First-principles data

At the DFT-PBEsol level, In<sub>4</sub>PSb<sub>3</sub> (R3m) shows a formation energy of -0.07 eV per atom.